Crystal & System & Theory & Remark & Result \\
\hline
bare AlN(10-10) & Cl atom (in Cl4Ta; bonded to Ta) of reacted TaCl5 (split into Cl4Ta (on Al and N) and Cl (on Al)), coverage 1.08 per nm² & PBEsol ΔSCF on r2SCAN+rVV10 geometries & not checked against measurements; other products may be lower & core-level Cl 2p3/2 binding-energy shift relative to Cl bonded to Ta in gaseous TaCl$_{5}$, a mean over 5 such atoms -2.44 eV \\
one N atom replacing one O atom in amorphous Ga-Zn oxide (Ga:Zn atomic ratio 5:1) & in place of an O atom that had three Ga neighbors at 1.84, 1.86 and 2.01 Å, Fermi level at the bottom of the conduction band, with 1/2 N$_{2}$ and 1/2 O$_{2}$ as references & DFT-r2SCAN & a learned potential made the glass; not checked against measurements, and a related check on crystals missed; one site in one model; may include the glass's own relaxation; includes a lasting rearrangement of the glass & formation energy in charge state +1 6.33 eV \\
2H-MoTe2 (P63/mmc) with C on 2.08% of the Te sites (5.4×10²⁰ cm⁻³) & bulk layered crystal, periodic array of neutral dopants, at the undoped r2SCAN+rVV10 lattice, no spin-orbit coupling & LAK on r2SCAN+rVV10 geometries & not checked against measurements & dopant-induced energy shift of the lowest-lying state split from the valence-band edge -0.085 eV; spectral weight in the lowest-energy level arising from valence band edge splitting 85 %; doping-induced shift of the second-lowest sublevel of the split valence band edge 0.708 eV; spectral weight (SW) of the second lowest of the levels split from the top of the valence band 8 % \\
interfacial N dangling bond backed by two Al and one Ga, with F added, in SiO$_{2}$ on the polar faces of Al$_{0.25}$Ga$_{0.75}$N & N-face Al$_{0.25}$Ga$_{0.75}$N(000-1)/SiO$_{2}$, interface no. 2, 1.0 Å on the Al$_{0.25}$Ga$_{0.75}$N side & DFT-r2SCAN & one site in one model; the site was built around H, so may be tight; a lower structure may be missing; the passivant doesn't stay bonded at the defect; the defect moves or rebonds away from this site; not checked against measurements & binding energy (bound if positive) versus interstitial F at a depth of 4.8 Å in Al$_{0.25}$Ga$_{0.75}$N, Fermi energy at mid-gap of Al$_{0.25}$Ga$_{0.75}$N 0.83 eV; E$_{bind}$(F) w.r.t. F_i 4.8 Å into Al$_{0.25}$Ga$_{0.75}$N, positive if bound, E$_{F}$ at CBM(Al$_{0.25}$Ga$_{0.75}$N) 0.50 eV \\
dissociation of adsorbed Ni(CO)$_{4}$ into adsorbed Ni(CO)$_{3}$ and CO on the Ni/Si-terminated NiSi(111) surface bearing 2.6 N(CH$_{3}$)$_{2}$ per nm² & supercell area of 1.16 nm² & harmonic transition-state theory on optB88-vdW//rev-vdW-DF2 & the same calculation in rev-vdW-DF2 missed its lab check on clean surfaces' barriers; the layer rearranges into a higher form than its reference, and a lower one may exist; any barrier to entering the layer is left out; may be too fast, as any rise to the separated fragments isn't counted & log₁₀ of the reaction probability per gas-surface collision at 300 °C, without blocking by the layer -5.6 \\
a shorted capacitor of polar (Pca21) HfO2 (001) between W(110) electrodes & 8 cation planes thick, bcc W strained to fit the film, abrupt single-domain model, polarization counted from cubic fluorite, with 1/2 O removed and 1/2 N added for each outermost cation at its top interface & TASK on r2SCAN+rVV10 geometries & not checked against measurements; such voltages were far off in lab checks, mostly with the wrong sign & built-in bias V$_{bi}$ (TE minus BE electron barrier, D = 0) -0.48 V \\
sphalerite ZnSe & Pd atom occupying a Zn lattice site, Δμ$_{i}$ = 0 for all elements, relative to the elemental phases & DFT-HSE06 & a hybrid suits this metal reservoir poorly; not checked against measurements & formation energy ΔE$_{f}$ with the Fermi level at the center of the bandgap 2.30 eV; energetically most favorable charge state, Fermi level halfway between VBM and CBM 0.00 e; formation energy (charge +1, Fermi level at VBM) 2.00 eV; formation energy (charge 0, Fermi level at VBM) 2.30 eV; formation energy (charge -1, Fermi level at VBM) 3.59 eV \\
ordinary-density a-SiO$_{2}$ constructed with a bond-switching algorithm & reaction Si-O + H2 → Si-H + H-O of one molecule with one Si-O bond, single reaction site picked for a low TS: breaking bond 1.62 Å, first shell of attacked Si 4 O, first shell of leaving O 2 Si, angle at leaving atom 122° & r2SCAN+rVV10 & barely checked against measurements; the glass is a bond-switching model; probably about 0.2 eV too low, to judge by coupled cluster on molecules; the attacked bond doesn't fully break & transition state energy E$_{TS}$ (referenced to the free gas and pristine glass) 1.85 eV; activation energy E$_{a}$ from the lowest-energy pre-reaction state at the bond 1.97 eV \\